Calculated properties

Within HSE06, BaYAuTe3 [Pnma] is found to have a calculated least direct gap of 1.18 eV, a calculated band gap with spin-orbit coupling of 0.98 eV and a calculated least direct gap with spin-orbit coupling of 0.98 eV.

SrCo3Ge2 [P63/mmc] was studied in r2SCAN, where its mean Bader basin volume (Sr) equals 19.4 Å³, its mean Bader basin volume (Co) equals 13.1 Å³ and its mean Bader basin volume (Ge) equals 21.6 Å³.